1T-RhTe2 (P-3m1), (10-10) surface, 10.2 Å film; DFT-PBEsol; work function: 4.7 eV
Ta2V3Si (P6_3/mmc), (10-10) facet, 4.3 Å thick film; DFT-PBE; work function: 4.3 eV